r2SCAN ΔSCF on r2SCAN+rVV10 geometries predicts that a Hf atom (in C13H17Hf; bonded to 11 C, and to O of the surface) of the adsorbed product of the step O-H* + Hf(MeCp)2Me(OMe) → O-Hf(MeCp)2Me* + MeOH on hydroxylated monoclinic HfO2 (-111) facet with 2.3 terminal OH and 2.3 μ-OH groups per nm² (coverage 0.76 per nm²) (remark: not checked against measurements; the product may have lower forms; less sure for a transition metal in a compound) has a core-level Hf 4f7/2 binding-energy shift (relative to Hf bonded to O and 11 C in gaseous Hf(MeCp)2Me(OMe)) of -0.25 eV, an initial-state part of the Hf 4f7/2 shift (relative to Hf bonded to O and 11 C in gaseous Hf(MeCp)2Me(OMe)) of 0.70 eV and a final-state (screening) part of the Hf 4f7/2 shift (relative to Hf bonded to O and 11 C in gaseous Hf(MeCp)2Me(OMe)) of -0.95 eV.